First-principles data

crystal	case	functional	E_def,surf [eV]	adsorbate contribution to the deformation energy [eV]	ΔE_int of the deformed adsorbate and slab [eV]	dispersion component of the adsorption energy from the nonlocal correlation functional [eV]
Si(OEt)4 adsorbed on Si(111), with one Cl on each top Si atom	molecular adsorption, coverage 0.87 nm⁻²	r²SCAN+rVV10	0.00	0.03	-0.63	-0.46